Calculated properties

ordered ZnSiAs1.5P0.5 [No. 5], carbon dopant on a phosphorus site, in the growth that favours it most by r2SCAN with HSE06 band edges => energy of defect formation with the Fermi level at the gap centre 1.43 eV
Bi2O3 [No. 14], nitrogen dopant on an oxygen site, site 4e at 0.22 0.05 0.34, in the growth that favours it most by r2SCAN with HSE06 band edges (remark: further charges may be stable) => energy of defect formation with the Fermi level at the gap centre 2.60 eV
ZnMg2S3 [No. 9], sulfur on the zinc site, in the growth that favours it most by r2SCAN with HSE06 band edges => energy of defect formation with the Fermi level at the gap centre 2.28 eV
CsTeSe3 [No. 14], bromine dopant on a selenium site, site 4e at 0.35 0.01 0.71, in the growth that favours it most by r2SCAN+rVV10 with HSE06 band edges (remark: further charges may be stable) => energy of defect formation with the Fermi level at the gap centre 0.80 eV
2H-SnS2, gallium dopant on a tin site, in the growth that favours it most by r2SCAN+rVV10 with HSE06 band edges => energy of defect formation with the Fermi level at the gap centre 1.05 eV
monoclinic ZnAs2, hydrogen interstitial defect, in the growth that favours it most by r2SCAN with HSE06 band edges => energy of defect formation with the Fermi level at the gap centre 1.69 eV
beta-GeS2, gallium dopant on a germanium site, site 4e at 0.17 0.69 0.78, in the growth that favours it most by r2SCAN+rVV10 with HSE06 band edges => energy of defect formation with the Fermi level at the gap centre 0.39 eV
La3GaO6 [Cmc21], interstitial Ga, in the growth that favours it most by r2SCAN with HSE06 band edges (remark: further charges may be stable) => energy of defect formation with the Fermi level at the gap centre 2.50 eV
anatase TiO2 [I41/amd], Fe on Ti's site, in the growth that favours it most by r2SCAN with HSE06 band edges (remark: further charges may be stable) => energy of defect formation with the Fermi level at the gap centre 1.05 eV
rutile MgF2 [No. 136], chlorine dopant on a fluorine site, in the growth that favours it most by r2SCAN with HSE06 band edges => energy of defect formation with the Fermi level at the gap centre 1.31 eV
zinc-blende GaAs [F-43m], Si on Ga's site, in the growth that favours it most by r2SCAN with HSE06 band edges (remark: further charges may be stable) => energy of defect formation with the Fermi level at the gap centre 0.40 eV
MgNb2O6 [Pbcn], Pm on Mg's site, in the growth that favours it most by r2SCAN with HSE06 band edges (remark: further charges may be stable) => energy of defect formation with the Fermi level at the gap centre -0.11 eV
ZnBeSi2P4 [No. 82], hydrogen interstitial defect, in the growth that favours it most by r2SCAN with HSE06 band edges => energy of defect formation with the Fermi level at the gap centre 1.77 eV
ordered ZnSe0.25S0.75 [No. 215], nitrogen dopant on a sulfur site, in the growth that favours it most by r2SCAN with HSE06 band edges => energy of defect formation with the Fermi level at the gap centre 1.56 eV
rhombohedral SmOF, terbium dopant on a samarium site, in the growth that favours it most by r2SCAN with HSE06 band edges (remark: further charges may be stable) => energy of defect formation with the Fermi level at the gap centre 0.02 eV
RuP3 [No. 2], carbon dopant on a phosphorus site, site 2i at 0.16 0.78 0.34, in the growth that favours it most by r2SCAN with HSE06 band edges => energy of defect formation with the Fermi level at the gap centre 1.86 eV
Bi2Se3 [No. 12], oxygen dopant on a selenium site, site 4i at 0.17 0 0.14, in the growth that favours it most by r2SCAN+rVV10 with HSE06 band edges => energy of defect formation with the Fermi level at the gap centre 0.93 eV
Sr4CaO5 [I4/m], Cl on O's site, site 2b at 0 0 0.5, in the growth that favours it most by r2SCAN with HSE06 band edges (remark: further charges may be stable) => energy of defect formation with the Fermi level at the gap centre -0.15 eV
cubic GaSb, antimony on the gallium site, in the growth that favours it most by r2SCAN+rVV10 with HSE06 band edges => energy of defect formation with the Fermi level at the gap centre 1.57 eV
PtZnF6 [No. 148], dysprosium dopant on a platinum site, in the growth that favours it most by r2SCAN with HSE06 band edges (remark: further charges may be stable) => energy of defect formation with the Fermi level at the gap centre 0.95 eV
4M-YSeF, zirconium dopant on an yttrium site, site 2e at 0.54 0.25 0.37, in the growth that favours it most by r2SCAN with HSE06 band edges => energy of defect formation with the Fermi level at the gap centre 0.11 eV
ordered LiBaSb0.5As0.5 [No. 187], arsenic on the antimony site, in the growth that favours it most by r2SCAN+rVV10 with HSE06 band edges (remark: Its formation energy is below zero at every Fermi level, so either the crystal takes up this defect in bulk, or a competing phase that would limit it isn't listed) => energy of defect formation with the Fermi level at the gap centre -0.24 eV
powellite (MoCaO4), manganese dopant on a molybdenum site, in the growth that favours it most by r2SCAN with HSE06 band edges (remark: further charges may be stable) => energy of defect formation with the Fermi level at the gap centre 1.65 eV
CsTa3O12Se2 [No. 164], fluorine dopant on an oxygen site, site 6i at 0.17 0.83 0.39, in the growth that favours it most by r2SCAN with HSE06 band edges => energy of defect formation with the Fermi level at the gap centre -0.28 eV
baddeleyite-type TaON, sulfur dopant on a nitrogen site, in the growth that favours it most by r2SCAN with HSE06 band edges (remark: further charges may be stable) => energy of defect formation with the Fermi level at the gap centre 2.38 eV
vysotskite (PdS) [No. 84], nitrogen dopant on a sulfur site, in the growth that favours it most by r2SCAN with HSE06 band edges => energy of defect formation with the Fermi level at the gap centre 3.62 eV
zircon VScO4, vanadium on the scandium site, in the growth that favours it most by r2SCAN with HSE06 band edges (remark: further charges may be stable) => energy of defect formation with the Fermi level at the gap centre 0.77 eV
calcio-olivine (Ca2SiO4), arsenic dopant on a silicon site, in the growth that favours it most by r2SCAN with HSE06 band edges => energy of defect formation with the Fermi level at the gap centre 0.06 eV
Nb2O14S3 [No. 33], lithium interstitial defect, in the growth that favours it most by r2SCAN with HSE06 band edges => energy of defect formation with the Fermi level at the gap centre -0.25 eV
Cu3SbSe3 [Pnma], Mg on Cu's site, site 8d at 0.1 0.05 0.23, in the growth that favours it most by r2SCAN with HSE06 band edges => energy of defect formation with the Fermi level at the gap centre 0.99 eV
PdSeO4 [No. 15], cobalt dopant on a palladium site, in equilibrium with the phases into which the crystal would decompose by r2SCAN with HSE06 band edges => energy of defect formation with the Fermi level at the gap centre 0.62 eV
InBi2AgS5 [No. 36], indium on the bismuth site, site 4a at 0 0.35 0.28, in the growth that favours it most by r2SCAN with HSE06 band edges (remark: further charges may be stable) => energy of defect formation with the Fermi level at the gap centre 1.10 eV